ZnO, boron at the zinc position, q = +1 | PBEsol | d(B–O) to the closest O atom: 1.53 Å | spring constant for stretching between boron and the closest oxygen atom: 5.2 eV/Å² | B–O distance (2nd to 4th nearest O atoms): 1.54 Å | radial force constant k_r between B and each of the 2nd to 4th closest neighbouring O atoms: 4.0 eV/Å²
(2×1)-reconstructed Si(100) surface with each dimer atom capped by one H, C atom (in C2H4O2; bonded to 3 H and C) of reacted acetic acid (inserted into a surface Si-Si bond), adsorbed at an areal density of 0.85/nm² | PBEsol ΔSCF on r2SCAN+rVV10 geometries (remark: other products may be lower) | E_B(C 1s) (adsorbate-free surface E_vac = 0, calibrated to one experimental line): 289.69 eV
amorphous InGaZnO4 with 6.9 OH per nm², surface Zn atom (bonded to 4 O; 2.6 Å below the adsorbate-free surface's top heavy atom) beside the adsorbed product of the step O-H* + O-Mg(C5H5)* → (O)2Mg* + CpH (earlier: MgCp2 binds at O-H and loses Cp as CpH), coverage 0.86 per nm² | HSE06 ΔSCF on r2SCAN+rVV10 geometries (remark: its lab check passed, but had no case like this; one small patch, and a learned potential made the glass; the surface is metastable, as it has a lower form; its calibration, in a metal, may not carry over; the product may have lower forms) | E_B(Zn 2p3/2) (adsorbate-free surface E_vac = 0, calibrated to one experimental line): 1026.48 eV
oxygen–zirconium neutral-atom pair in isolation, lowest state found, a positive value means Zr is the positive end of the dipole | scalar-relativistic r2SCAN | dipole moment at a separation of 0.15 Å: 2.76 D | dipole moment at a separation of 0.2 Å: 2.51 D | dipole moment at a separation of 0.25 Å: 0.22 D | dipole moment at a separation of 0.3 Å: 0.40 D | dipole moment at a separation of 0.35 Å: 0.59 D | dipole moment at a separation of 0.4 Å: 0.92 D
amorphous Al2O3 between TiN(001) electrodes with 5.2 more O per nm², O atom (bonded to 4 Al at 1.79 to 2.16 Å; 3.9 Å into the amorphous Al2O3 from the electrode's outer plane) in a stack | r2SCAN (remark: one small model of the interface; the stack has a lower, rebuilt form) | Bader atomic charge Q_B(O) in the electronic ground state: -1.74 e | number of screening electrons drawn onto the core-hole atom in states within roughly 1 eV of the Fermi energy: 0.00
*MoCl5 → *MoCl4 + *Cl on Mo(110) predosed with oxygen to 6.2 atoms nm⁻², supercell area of 1.12 nm² | rev-vdW-DF2 (remark: this method missed its lab check on clean surfaces' barriers; the saddle has no imaginary mode on a rigid slab; the layer rearranges into a higher form than its reference, and a lower one may exist; the clean surface's value is doubtful) | transition-state energy relative to that on the clean surface, both referenced to the gas phase: 1.11 eV
wurtzite-structure GaN with 33.3% of its cation sites occupied by Sc, (0001) film, ε_xx = ε_yy = -2%, single SQS cell (Ga32Sc16N48) | LDA (remark: not checked against measurements) | squared thickness-mode coupling factor k_t²: 4.0 %
α-quartz SiO2(0001) with a geminal silanol density of 9.7 × 10^14 OH/cm², etch step (*O)2SiF2 + HF(g) + HF(g) → (*O)SiF3 + *OH + HF(g) (HF breaking the Si-O back bond, with a second HF as the proton's relay), 1.44 nm² supercell | r2SCAN+rVV10 (remark: this method missed its lab check on barriers; a higher saddle may lie on the way; the saddle covers only a later part of the step; the saddle covers only part of the step) | reverse reaction barrier with the products still adsorbed: 0.71 eV
surface step CCCHCCHO* + O* → CCCHCCO* + OH* on the (111) face of copper | rev-vdW-DF2 | d_TS(C-H), breaking bond: 1.34 Å | H-O bond length in the transition state (forming bond): 1.28 Å | magnitude of the TS imaginary frequency with the slab atoms held fixed: 1344 1/cm | net Bader charge of the adsorbate at the transition state: -1.68 e | zero-point energy correction to the forward activation energy: -0.18 eV
gas-phase dissociative ionization e⁻ + SiMe2(OH) → SiMe(OH)⁺ + CH3 + 2 e⁻ | PBE0-D3(BJ)//ωB97X-D3(BJ) (remark: not checked against measurements) | 0 K thermochemical limit for the reaction: 10.37 eV
bare RuAl(110), N atom (bonded to H and 2 C, and to Ru of the surface) of intact adsorbed HNEt2, coverage 1.00 per nm² | RPBE ΔSCF on r2SCAN+rVV10 geometries (remark: its lab check passed, but had no case like this) | N 1s binding energy (referenced to the Fermi level, calibrated to one measured line): 400.07 eV
NMe3 adsorbed on bare Ge(100), with buckled dimers (p(2×2)), undissociated, 0.78 molecules/nm² | r2SCAN+rVV10 (remark: this method missed its lab check) | E_ads (negative for stable adsorption): -1.56 eV
interstitial hydrogen in amorphous gallium zinc oxide (Ga:Zn = 5:1), structure 2, 174 atoms per cell | DD-PBE0 + transition-state theory with r2SCAN prefactors (remark: a learned potential made the glass; the activation energy is too high, to judge by measurements) | log₁₀(D / cm² s⁻¹) at 100 °C for E_F = E_CBM, including trapping at q = -1: -29.8 | log₁₀(D / cm² s⁻¹) at 200 °C for E_F = E_CBM, including trapping at q = -1: -23.9 | log₁₀(D / cm² s⁻¹) at 300 °C for E_F = E_CBM, including trapping at q = -1: -20.1 | log₁₀(D / cm² s⁻¹) at 400 °C for E_F = E_CBM, including trapping at q = -1: -17.4
orthorhombic TiSi2 in Fddd, free-standing (001) slab, 1.7 nm thick,, axes chosen so that a < b < c, 8-atomic-layer slab, ordered nitrogen overlayer on the upper surface, coverage 5.1 atoms nm⁻², 300 K, current in the [100] direction | RPBE on rescaled r2SCAN geometries (remark: not checked against measurements; functionals differ widely on its moments) | width-normalised Sharvin conductance G_Sh/W: 10.8 G₀/nm | ballistic conductance per unit cross-sectional area: 0.486 ×10¹⁵ S/m² | ballistic conductance per unit area normalised by its bulk value: 0.734 | conductivity ratio σ/σ_bulk assuming equal, constant relaxation times: 0.477 | ballistic conductance relative to the clean film along the same crystal direction: 0.912
magnesium–iodine neutral-atom pair in isolation, stationary Mg atom bombarded by I at the stated lab energy, classical treatment, repulsive wall only, lowest state found | scalar-relativistic r2SCAN (remark: not checked against measurements) | nuclear stopping cross section at 622 eV: 670 eV Å² | nuclear stopping cross section at 1866 eV: 1170 eV Å² | nuclear stopping cross section at 6221 eV: 1970 eV Å² | nuclear stopping cross section at 18664 eV: 2770 eV Å²
β-Si3N4, aluminum at the silicon position, M_tot = 1 μ_B at q = 0, M_tot = 0 μ_B at q = -1 | DD-r2SCAN (remark: from an extrapolated curve; such barriers missed their lab check, and real ones can be far lower) | hole capture barrier E_b (classical, CCD, initial charge state q = -1): 0.03 eV | hole capture barrier from Marcus theory (initial charge state -1): 0.01 eV